Simulation summary

Calculations on cubic KNa$_{2}$Sb (Fm-3m) with r2SCAN+rVV10 yield a shear modulus of 16 GPa and a Young's modulus (Y) of 39 GPa.
Calculations on GeSi7 (P-43m) (temperature: 300) with GGA-PBEsol yield a largest principal value of the PBEsol BTE lattice thermal conductivity tensor at room temperature of 54.00 W/mK, a directionally averaged isotopically pure lattice thermal conductivity κ$_{lat}$ at room temperature from the Boltzmann transport equation with the PBEsol functional of 59.02 W/mK, a PBEsol-BTE ratio of four-phonon to total scattering for heat-transporting modes at room temperature of 6.4 %, a mean free path at which the normalised cumulative κ$_{ph}$ reaches 0.5 at room temperature in PBEsol BTE calculations of 324.0 nm, a lattice thermal conductivity along the a axis at room temperature from the Boltzmann transport equation with the PBEsol functional of 54.00 W/mK and a κ$_{ph}$,b (300 K, PBEsol BTE) of 54.00 W/mK.